DFT results

RPBE on r2SCAN+rVV10 geometries gives a shorted capacitor of tetragonal (P4mm) PbZr0.5Ti0.5O3 (001) between TiN(001) electrodes (16 cation planes thick, ending in (Zr,Ti)O2 below and PbO above, ordered alloy, rock-salt TiN strained to fit the film, abrupt single-domain model, at the bottom electrode) (remark: the same calculation in r2SCAN+rVV10 missed its lab check; the electrode is strained by up to 5.5%; sensitive to spin; a band edge may be pinned at the Fermi level; carriers spilled into the film in r2SCAN+rVV10, so barriers and fields reflect a pinned band edge, not the interface; electrons in the film probably pin an interface's barrier; includes any change in the interface's bonding) a change in electron Schottky barrier height on polarization reversal (P away from minus toward the electrode) of 0.55 eV.
PBEsol on r2SCAN+rVV10 geometries predicts that a shorted capacitor of tetragonal (P4mm) PbZr0.5Ti0.5O3 (001) between Ir-ended IrAl(001) electrodes (16 cation planes thick, ending in (Zr,Ti)O2 below and PbO above, ordered alloy, CsCl-type IrAl strained to fit the film, abrupt single-domain model, at the top electrode) (remark: the same calculation in r2SCAN+rVV10 missed its lab check; the electrode is strained by up to 5.7%; sensitive to the k-mesh; carriers spilled into the film in r2SCAN+rVV10, so barriers and fields reflect a pinned band edge, not the interface; includes any change in the interface's bonding) has a change in electron Schottky barrier height on polarization reversal (P away from minus toward the electrode) of 0.18 eV.
PBEsol on r2SCAN+rVV10 geometries gives a shorted capacitor of polar (Pca21) Hf0.5Zr0.5O2 (001) between RuAl(110) electrodes (8 cation planes thick, ordered alloy, CsCl-type RuAl strained to fit the film, abrupt single-domain model, polarization counted from cubic fluorite, with 1/2 H added for each outermost cation at its top interface, at the bottom electrode) (remark: the same calculation in r2SCAN+rVV10 missed its lab check; includes any change in the interface's bonding) a change in electron Schottky barrier height on polarization reversal (P away from minus toward the electrode) of -0.08 eV.
RPBE on r2SCAN+rVV10 geometries predicts that a shorted FeCAP made of (001)-oriented Pca21 Hf0.5Zr0.5O2 and W(110) electrodes (8 cation planes thick, ordered alloy, bcc W strained to fit the film, abrupt single-domain model, polarization counted from cubic fluorite, with Mo in place of the metal of the electrode's first plane at its top interface, at the top electrode) (remark: the same calculation in r2SCAN+rVV10 missed its lab check; includes any change in the interface's bonding) has a change in electron Schottky barrier height on polarization reversal (P away from minus toward the electrode) of 0.00 eV.
PBEsol with a finer k-mesh on r2SCAN+rVV10 geometries gives a PbZr0.5Ti0.5O3(001) thin-film capacitor (polar tetragonal P4mm phase) with O-terminated IrO2(101) electrodes at zero bias (short circuit) (11 cation planes thick, ending in (Zr,Ti)O2, ordered alloy, rutile IrO2 strained to fit the film, abrupt single-domain model) (remark: the same calculation in r2SCAN+rVV10 missed its lab check; the electrode is strained by up to 5.9%; an electrode reconstructed; includes any change in the interface's bonding) a change in electron Schottky barrier height on polarization reversal (P away from minus toward the electrode) of 1.05 eV.
PBEsol with a finer k-mesh on r2SCAN+rVV10 geometries gives a shorted capacitor of polar (Pca21) ZrO2 (001) between W(110) electrodes (10 cation planes thick, bcc W strained to fit the film, abrupt single-domain model, polarization counted from cubic fluorite) (remark: the same calculation in r2SCAN+rVV10 missed its lab check; includes any change in the interface's bonding) a change in electron Schottky barrier height on polarization reversal (P away from minus toward the electrode) of -0.29 eV.
RPBE on r2SCAN+rVV10 geometries gives a wurtzite Al0.67Sc0.33N(0001) thin-film capacitor with its top and bottom Pt(111) electrodes shorted together (8 cation planes thick, ordered alloy with zigzag chains of the rarer cation, fcc Pt strained to fit the film, abrupt single-domain model, with Hf in place of all the outermost cations at its top interface, at the bottom electrode) (remark: the same calculation in r2SCAN+rVV10 missed its lab check; includes any change in the interface's bonding) a change in electron Schottky barrier height on polarization reversal (P away from minus toward the electrode) of -0.32 eV.
RPBE on r2SCAN+rVV10 geometries predicts that a PbTiO3(001) thin-film capacitor (polar tetragonal P4mm phase) with Ni-terminated NiAl(001) electrodes at zero bias (short circuit) (16 cation planes thick, ending in TiO2 below and PbO above, CsCl-type NiAl strained to fit the film, abrupt single-domain model, at the bottom electrode) (remark: the same calculation in r2SCAN+rVV10 missed its lab check; carriers spilled into the film in r2SCAN+rVV10, so barriers and fields reflect a pinned band edge, not the interface; includes any change in the interface's bonding) has a change in electron Schottky barrier height on polarization reversal (P away from minus toward the electrode) of 1.32 eV.
TASK on r2SCAN+rVV10 geometries predicts that (001)-oriented polar orthorhombic Hf0.5Zr0.5O2 (space group Pca2_1) between short-circuited oxygen-terminated RuO2(100) electrodes (8 cation planes thick, ordered alloy, rutile RuO2 strained to fit the film, abrupt single-domain model, polarization counted from cubic fluorite, with 1/2 O added and 1/2 H added for each outermost cation at its top interface, at the top electrode) (remark: the same calculation in r2SCAN+rVV10 missed its lab check; sensitive to spin; includes any change in the interface's bonding) has a change in electron Schottky barrier height on polarization reversal (P away from minus toward the electrode) of -0.02 eV.
LDA on r2SCAN+rVV10 geometries predicts that ferroelectric t-BaTiO3(001) (P4mm) between (001)-oriented platinum plates with no voltage across them (17 cation planes thick, ending in BaO, fcc Pt strained to fit the film, abrupt single-domain model, with Sr in place of all the outermost cations at its top interface, at the bottom electrode) (remark: the same calculation in r2SCAN+rVV10 missed its lab check; includes any change in the interface's bonding) has a change in electron Schottky barrier height on polarization reversal (P away from minus toward the electrode) of -0.37 eV.
RPBE on r2SCAN+rVV10 geometries gives a (0001) slab of GaN in the wurtzite structure between the MoO2 faces of shorted SrMoO3(001) electrodes (monodomain film of 8 cation layers, SrMoO3 in the cubic perovskite structure strained to match it, abrupt interfaces) (remark: the same calculation in r2SCAN+rVV10 missed its lab check; a band edge is near the Fermi level in r2SCAN+rVV10, so carriers may spill into the film; includes any change in the interface's bonding) a change in electron Schottky barrier height on polarization reversal (P away from minus toward the electrode) of 1.13 eV.
LDA on r2SCAN+rVV10 geometries predicts that a wurtzite Al0.86Sc0.14N(0001) thin-film capacitor with its top and bottom Al(111) electrodes shorted together (8-cation-layer monodomain film, zigzag-chain ordering of the minority cation, abrupt interfaces, face-centered cubic aluminum strained to match) (remark: the same calculation in r2SCAN+rVV10 missed its lab check; an electrode reconstructed; includes any change in the interface's bonding) has a change in electron Schottky barrier height on polarization reversal (P away from minus toward the electrode) of -0.21 eV.